[DFT (r2SCAN)] SrAgAl4 [Cmcm]: bare Drude plasma energy = 4.45 eV, unscreened plasma energy (minimum over polarisation directions) = 3.52 eV, lowest plasmon frequency = 13.19 eV, −ε1/ε2 at 633 nm = 0.42, solar absorptivity of the opaque material = 32 %, luminous transmittance of a 10 nm thick film = 15 %
[DFT (r2SCAN)] MgTiPd [P4/nmm, no. 129]: bare Drude plasma energy = 4.55 eV, unscreened plasma energy (minimum over polarisation directions) = 3.34 eV, lowest plasmon frequency = 10.04 eV, −ε1/ε2 at 633 nm = 0.15, solar absorptivity of the opaque material = 37 %, luminous transmittance of a 10 nm thick film = 17 %
[DFT (r2SCAN)] ThPt3Si [I4mm]: bare Drude plasma energy = 3.56 eV, unscreened plasma energy (minimum over polarisation directions) = 3.47 eV, lowest plasmon frequency = 14.99 eV, solar absorptivity of the opaque material = 45 %, luminous transmittance of a 10 nm thick film = 30 %, spectral width of the indefinite-permittivity range = 0.00 eV
[DFT (r2SCAN)] Ca2Au9Ga3 [C222, no. 21]: bare Drude plasma energy = 4.10 eV, unscreened plasma energy (minimum over polarisation directions) = 4.03 eV, −ε1/ε2 at 633 nm = 0.93, solar absorptivity of the opaque material = 28 %, luminous transmittance of a 10 nm thick film = 28 %, spectral width of the indefinite-permittivity range = 0.00 eV
[r2SCAN+rVV10] La7GeBi2N2 [I4/mmm]: bare Drude plasma energy = 3.17 eV, unscreened plasma energy (minimum over polarisation directions) = 1.59 eV, lowest plasmon frequency = 11.30 eV, solar absorptivity of the opaque material = 55 %, luminous transmittance of a 10 nm thick film = 38 %, spectral width of the indefinite-permittivity range = 0.00 eV
[DFT (r2SCAN)] LaYMgZn [P4mm, no. 99]: bare Drude plasma energy = 2.77 eV, unscreened plasma energy (minimum over polarisation directions) = 2.55 eV, lowest plasmon frequency = 11.32 eV, −ε1/ε2 at 633 nm = 0.34, solar absorptivity of the opaque material = 39 %, luminous transmittance of a 10 nm thick film = 27 %
[DFT (r2SCAN)] quaternary Heusler TaFeCoAl: bare Drude plasma energy = 3.77 eV, lowest plasmon frequency = 20.73 eV, solar absorptivity of the opaque material = 50 %, luminous transmittance of a 10 nm thick film = 21 %, mean imaginary part of the interband dielectric function from 800 to 2500 nm = 14
[DFT (r2SCAN)] YPt2B [P6222]: bare Drude plasma energy = 1.64 eV, unscreened plasma energy (minimum over polarisation directions) = 1.29 eV, solar absorptivity of the opaque material = 47 %, luminous transmittance of a 10 nm thick film = 26 %, mean imaginary part of the interband dielectric function from 800 to 2500 nm = 34
[DFT (r2SCAN)] PdInGa3 [P2_1/m, no. 11]: bare Drude plasma energy = 6.05 eV, unscreened plasma energy (minimum over polarisation directions) = 4.37 eV, lowest plasmon frequency = 13.69 eV, −ε1/ε2 at 633 nm = 0.65, solar absorptivity of the opaque material = 24 %, luminous transmittance of a 10 nm thick film = 12 %
[DFT (r2SCAN)] YScInGa [P4mm, no. 99]: bare Drude plasma energy = 3.83 eV, unscreened plasma energy (minimum over polarisation directions) = 3.73 eV, lowest plasmon frequency = 13.17 eV, −ε1/ε2 at 633 nm = 0.02, solar absorptivity of the opaque material = 41 %, luminous transmittance of a 10 nm thick film = 19 %
[DFT (r2SCAN)] IrAl6Ge2 [P-62m, no. 189]: bare Drude plasma energy = 5.11 eV, unscreened plasma energy (minimum over polarisation directions) = 4.08 eV, lowest plasmon frequency = 17.90 eV, solar absorptivity of the opaque material = 40 %, luminous transmittance of a 10 nm thick film = 10 %, spectral width of the indefinite-permittivity range = 0.00 eV
[DFT (r2SCAN)] CaRhPdSn2 [P4/nmm, no. 129]: bare Drude plasma energy = 4.41 eV, unscreened plasma energy (minimum over polarisation directions) = 3.40 eV, lowest plasmon frequency = 12.42 eV, −ε1/ε2 at 633 nm = 0.55, solar absorptivity of the opaque material = 38 %, luminous transmittance of a 10 nm thick film = 34 %
[DFT (r2SCAN)] YPdTl [P-62m, no. 189]: bare Drude plasma energy = 3.62 eV, unscreened plasma energy (minimum over polarisation directions) = 2.74 eV, lowest plasmon frequency = 11.30 eV, solar absorptivity of the opaque material = 44 %, luminous transmittance of a 10 nm thick film = 24 %, spectral width of the indefinite-permittivity range = 0.00 eV
[DFT (r2SCAN)] SmNiIn [P-62m]: bare Drude plasma energy = 3.52 eV, unscreened plasma energy (minimum over polarisation directions) = 2.94 eV, lowest plasmon frequency = 13.08 eV, solar absorptivity of the opaque material = 43 %, luminous transmittance of a 10 nm thick film = 21 %, spectral width of the indefinite-permittivity range = 0.00 eV
[DFT (r2SCAN)] Ta4Ru2N [Fd-3m, no. 227]: bare Drude plasma energy = 2.03 eV, lowest plasmon frequency = 22.92 eV, solar absorptivity of the opaque material = 40 %, luminous transmittance of a 10 nm thick film = 21 %, mean imaginary part of the interband dielectric function from 800 to 2500 nm = 61
[DFT (r2SCAN)] Sc2Mn3Ru [P6_3/mmc, no. 194]: bare Drude plasma energy = 1.67 eV, lowest plasmon frequency = 9.40 eV, −ε1/ε2 at 633 nm = 0.08, solar absorptivity of the opaque material = 42 %, luminous transmittance of a 10 nm thick film = 21 %, mean imaginary part of the interband dielectric function from 800 to 2500 nm = 45
[DFT (r2SCAN)] La3Ni2Sn4 [C2/m, no. 12]: bare Drude plasma energy = 2.25 eV, unscreened plasma energy (minimum over polarisation directions) = 1.59 eV, lowest plasmon frequency = 12.77 eV, solar absorptivity of the opaque material = 52 %, luminous transmittance of a 10 nm thick film = 31 %, spectral width of the indefinite-permittivity range = 0.00 eV
[DFT (r2SCAN)] Ca8AgIn2 [C2/m]: bare Drude plasma energy = 1.97 eV, unscreened plasma energy (minimum over polarisation directions) = 1.69 eV, lowest plasmon frequency = 10.25 eV, −ε1/ε2 at 633 nm = 0.61, solar absorptivity of the opaque material = 40 %, luminous transmittance of a 10 nm thick film = 39 %
[DFT (r2SCAN)] Co3NiSi8 [Pm-3m, no. 221]: bare Drude plasma energy = 5.96 eV, lowest plasmon frequency = 21.12 eV, solar absorptivity of the opaque material = 45 %, luminous transmittance of a 10 nm thick film = 52 %, mean imaginary part of the interband dielectric function from 800 to 2500 nm = 12
[DFT (r2SCAN)] Ag3Te [I4/mmm]: bare Drude plasma energy = 3.11 eV, unscreened plasma energy (minimum over polarisation directions) = 2.98 eV, lowest plasmon frequency = 12.07 eV, solar absorptivity of the opaque material = 51 %, luminous transmittance of a 10 nm thick film = 24 %, spectral width of the indefinite-permittivity range = 0.00 eV
[DFT (r2SCAN)] TiCoIn [Cmcm, no. 63]: bare Drude plasma energy = 4.11 eV, unscreened plasma energy (minimum over polarisation directions) = 2.07 eV, lowest plasmon frequency = 13.19 eV, solar absorptivity of the opaque material = 39 %, luminous transmittance of a 10 nm thick film = 13 %, spectral width of the indefinite-permittivity range = 0.00 eV
[DFT (r2SCAN)] HfPd5In2 [I4/mmm, no. 139]: bare Drude plasma energy = 3.94 eV, unscreened plasma energy (minimum over polarisation directions) = 3.52 eV, lowest plasmon frequency = 10.73 eV, solar absorptivity of the opaque material = 45 %, luminous transmittance of a 10 nm thick film = 14 %, spectral width of the indefinite-permittivity range = 0.00 eV
[DFT (r2SCAN)] MgRh3Al2 [P4/mmm]: bare Drude plasma energy = 5.22 eV, unscreened plasma energy (minimum over polarisation directions) = 4.79 eV, lowest plasmon frequency = 19.24 eV, −ε1/ε2 at 633 nm = 0.10, solar absorptivity of the opaque material = 42 %, luminous transmittance of a 10 nm thick film = 28 %
[DFT (r2SCAN)] Er2Ni2In [Cmmm, no. 65]: bare Drude plasma energy = 4.58 eV, unscreened plasma energy (minimum over polarisation directions) = 2.80 eV, lowest plasmon frequency = 12.80 eV, −ε1/ε2 at 633 nm = 0.39, solar absorptivity of the opaque material = 40 %, luminous transmittance of a 10 nm thick film = 31 %